CoSn4 (Ccce, #68)
functional: HSE06
calculated bandgap energy: 0.00 eV

MnRhZr2 (Cmmm, #65)
functional: PBEsol
calculated bandgap energy: 0.00 eV

Ti3VMo4Pd4 (P-1)
functional: HSE06
calculated bandgap energy: 0.00 eV

ZrS (P63mc)
functional: r2SCAN
calculated bandgap energy: 0.00 eV
measured: ZrS (NaCl type, Fm-3m): band gap = 0 eV (a metal, no gap)

Co3Mn2Si (Cmmm, #65)
functional: PBEsol
calculated bandgap energy: 0.00 eV

C3Nb4Ti (P6_3/mmc, #194), pressure: 8 GPa
functional: r2SCAN
calculated bandgap energy: 0.00 eV

HfNbTe4 (P-3m1, #164)
functional: HSE06
calculated bandgap energy: 0.00 eV

AlCuIr (Imma, #74), fixed CoCuAl cell
functional: HISS
calculated bandgap energy: 0.00 eV

ZnHfO3 (R-3), on the lattice of ZnTiO3
functional: HSE06
calculated bandgap energy: 5.72 eV

GeMg2O4 (I4/mmm, #139)
functional: DD-RSH-CAM
calculated bandgap energy: 5.92 eV
measured: GeMg2O4 (spinel, Fd-3m): optical gap = 5.1 eV (film, spectroscopic ellipsometry)

Hf3PtSb2Zr3 (P-62m, #189), (0001) biaxial strain, ε_∥ = +2%, ε_⊥ = 0
functional: HSE06
calculated bandgap energy: 0.00 eV

C22H14N2O2S (C2/c, #15), +0.8% (100) biaxial strain
functional: HSE06+D3(BJ)
calculated bandgap energy: 2.46 eV